Y7ScO12 [C2/c]; r2SCAN meta-GGA; electron effective mass at 5° from c* 0.65 m_e; electron effective mass along b 0.66 m_e; effective mass mn* for electrons 5° away from the a axis 0.69 m_e
Ba3GaN3 [P63/m]; r2SCAN meta-GGA; electron effective mass in the ab plane 0.22 m_e; electron effective mass me* along the c direction 0.63 m_e
SrCd2Cl6 [P-31m]; r²SCAN+rVV10; electron effective mass in the ab plane 0.42 m_e; electron effective mass me* along the c direction 0.44 m_e
Sr3AlN3 [P2_1/c]; r2SCAN meta-GGA; electron effective mass along b 0.29 m_e; effective electron mass at 16° to the c direction 0.31 m_e; electron mass in a direction 16° away from the perpendicular to the b–c plane 0.34 m_e
Pb2InUS6 [R3]; r²SCAN+rVV10; electron effective mass in the ab plane 1.9 m_e; electron effective mass me* along the c direction 13 m_e
Na2S·5H2O [Cmcm]; r²SCAN+rVV10; electron mass parallel to the a-axis 0.39 m_e; electron effective mass me* along the c direction 0.42 m_e; electron effective mass along b 0.49 m_e
Rb3TaPo2S2 [Fmm2]; r²SCAN+rVV10; electron effective mass along b 0.57 m_e; electron mass parallel to the a-axis 1.5 m_e; electron effective mass me* along the c direction 2.5 m_e
Cs3As2Br6Cl3 [P-3m1]; r²SCAN+rVV10; electron effective mass in the ab plane 0.36 m_e; electron effective mass me* along the c direction 0.46 m_e
Fr2HBr [R-3m]; r²SCAN+rVV10; electron effective mass in the ab plane 0.44 m_e; electron effective mass me* along the c direction 0.51 m_e
LiTl4I5 [R-3m]; r²SCAN+rVV10; electron effective mass in the ab plane 0.44 m_e; electron effective mass me* along the c direction 0.35 m_e
Fr3GeS3 [C2/m]; r²SCAN+rVV10; electron effective mass along b 0.49 m_e; effective electron mass at 9° to the c direction 0.61 m_e; electron mass in a direction 9° away from the perpendicular to the b–c plane 1.1 m_e
AuGaSe2 [I-42m]; r²SCAN+rVV10; electron effective mass in the ab plane 0.48 m_e; electron effective mass me* along the c direction 0.61 m_e
Sc3O3N [P2_1/m]; r2SCAN meta-GGA; electron mass parallel to the a-axis 0.31 m_e; electron effective mass along b 0.34 m_e
CuZn2AsO6 [C2/c]; r2SCAN meta-GGA; electron effective mass along b 1.1 m_e; effective electron mass at 14° to the c direction 4.1 m_e; electron mass in a direction 14° away from the perpendicular to the b–c plane 15 m_e
C4H5N3 [Cmc21]; r²SCAN+rVV10; electron mass parallel to the a-axis 1.3 m_e; electron effective mass me* along the c direction 3.3 m_e; electron effective mass along b 7.8 m_e
Li2NpSn3Se6 [C2/m]; r²SCAN+rVV10; electron effective mass along b 3.1 m_e; electron effective mass at 11° from c* 3.2 m_e; effective mass mn* for electrons 11° away from the a axis 9.0 m_e
Hg3AsS4Cl [P6_3mc]; r2SCAN meta-GGA; electron effective mass in the ab plane 0.28 m_e; electron effective mass me* along the c direction 1.5 m_e
LiSr3SbO6 [R-3c]; r2SCAN meta-GGA; electron effective mass in the ab plane 0.45 m_e; electron effective mass me* along the c direction 0.41 m_e
CsRb2TaPo4 [I-42m]; r²SCAN+rVV10; electron effective mass in the ab plane 1.1 m_e; electron effective mass me* along the c direction 0.63 m_e
KCa2PuO6 [R3]; r2SCAN meta-GGA; electron effective mass me* along the c direction 30 m_e
Na2Nb4O7(SeO3)4 [P-1]; r2SCAN meta-GGA; effective electron mass at 3° to the c direction 1.2 m_e; effective mass mn* for electrons 9° away from the a axis 6.7 m_e; electron effective mass m* along a direction tilted 10° from the reciprocal axis b* 13 m_e
RbLi2IBr2 [P2_1/m]; r²SCAN+rVV10; electron effective mass along b 0.36 m_e; me* at 15° from [10−1] 0.38 m_e; me* at 10° from [101] 0.39 m_e
CsLaFeS3 [P2_1/m]; r²SCAN+rVV10; electron effective mass along b 13 m_e; me* at 12° from [101] 49 m_e
K2PdF4 [C2/m]; r2SCAN meta-GGA; electron effective mass along b 2.5 m_e; electron effective mass perpendicular to the ab plane 27 m_e